(101) Sc$_{4}$O$_{5}$ surface (I4/m)
functional: r²SCAN
E$_{surf}$: 1.50 J m⁻²

Tl6SnBr8 (R-3), (0001) surface
functional: r²SCAN+rVV10
E$_{surf}$: 0.15 J m⁻²

Li$_{3}$Pd$_{13}$ (Amm2)
functional: r²SCAN
K$_{0}$: 143 GPa

SrCaMgTeO$_{6}$ (Pc)
functional: HSE
calculated smallest valence-to-conduction band separation at the same k-point: 4.91 eV

Ba$_{3}$La$_{8}$EuF$_{32}$ (P1)
functional: PBE0
cell volume per atom: 14.7 Å³ per atom

(10$\bar{1}$) Bi$_{4}$As$_{3}$Se surface (Pm)
functional: r²SCAN+rVV10
E$_{surf}$: 0.42 J m⁻²

L12 MnPt$_{3}$
functional: r²SCAN
volumetric mass density: 17.80 g cm⁻³
E$_{compound}$ − E$_{competing}$ phases: -37 meV atom⁻¹
cohesive energy of the solid: 5.58 eV atom⁻¹
density of states at the Fermi energy: 0.72 per eV per atom

AlSbTe (Pnma)
functional: HSE06 with spin-orbit coupling where it matters, at 300 K
hole density-of-states effective mass (HSE06): 0.78 m0

Ag$_{2}$CuPS$_{4}$ (I$\bar{4}$), sodium at an interstitial site
functional: the study of a defect (r²SCAN, against HSE06's band edges)
energy of formation of the defect with the Fermi energy at the gap centre, in the growth limit that favours it: 1.70 eV
interstitial formation energy at mid-gap (elemental reference): -0.50 eV

Hf$_{2}$CoCuSn$_{2}$ (P3m1)
functional: r²SCAN
calculated bandgap: 0.00 eV

Pb$_{2}$PtO$_{6}$ (Pnnm)
functional: HSE
calculated bandgap: 0.96 eV

Ti$_{16}$Ge$_{24}$Si$_{8}$F (P1), nonmagnetic calculation
functional: r²SCAN
volumetric mass density: 6.07 g cm⁻³
cohesive energy of the solid: 4.63 eV atom⁻¹
density of states at the Fermi energy: 0.329 per eV per atom

Ga$_{3}$AlP$_{4}$ (P$\bar{4}$3m), start: r²SCAN
functional: GW (G₀W₀@r²SCAN)
calculated bandgap: 2.47 eV

HgCdTe$_{2}$ (P$\bar{4}$m2), nitrogen at an interstitial site
functional: the study of a defect (r²SCAN+rVV10, against HSE06's band edges)
energy of formation of the defect with the Fermi energy at the gap centre, in the growth limit that favours it: 4.26 eV
interstitial formation energy at mid-gap (elemental reference): 3.23 eV

Sr$_{2}$GaMoO$_{6}$ (I4/m)
functional: r²SCAN+U
cell volume per atom: 12.1 Å³ per atom

(101) Sr$_{8}$InAl$_{11}$O$_{24}$Se$_{2}$ surface (P$\bar{4}$)
functional: r²SCAN
remark: may be polar
E$_{surf}$: 1.17 J m⁻²

scheelite GdTaO$_{4}$
functional: HSE
calculated smallest valence-to-conduction band separation at the same k-point: 6.40 eV

TaNi3 (Pmmn)
functional: r²SCAN
shear modulus G: 90 GPa
Young modulus: 241 GPa

Cu$_{24}$Ta$_{8}$TeSe$_{31}$ (R3m)
functional: r²SCANh
formation energy per atom: -0.65 eV atom⁻¹

monoclinic Rb$_{2}$KYF$_{6}$
functional: r²SCAN+U, at the ground state's structure
estimated energy separation from the Ce³⁺ 5d state to the conduction band minimum: 0.39 eV

NiRhAl2 (P4/mmm), (110) surface, no spin
functional: r²SCAN
workfunction: 4.83 eV

LaAgSb$_{2}$ (P4/nmm)
functional: r²SCAN
formation energy per atom: -0.85 eV atom⁻¹

η-carbide Ti$_{3}$NiAl$_{2}$C, oxygen at an interstitial site
functional: r²SCAN
binding energy of a single interstitial O atom: 5.05 eV
V(host + one O atom) − V(host): 0.3 Å^3
change in total magnetization of the cell upon insertion of one O atom: 0.00 Bohr magnetons

CaNi$_{2}$Zn$_{3}$ (P6/mmm), hydrogen at an interstitial site
functional: r²SCAN
binding energy of a single interstitial H atom: 0.18 eV
V(host + one H atom) − V(host): 2.5 Å^3
change in total magnetization of the cell upon insertion of one H atom: 0.00 Bohr magnetons